Task: estimate the r²SCAN result for TiMo3 (#225) (+3% biaxial strain in the (111) plane, other dimensions held).
Answer: density of states within about 0.2 eV of the Fermi level 0.849 states/eV per atom, mean Fermi velocity 5.312 10⁵ m/s, energy relative to the unstrained cell 38.51 meV/atom and mean in-plane stress, positive in tension 12.83 GPa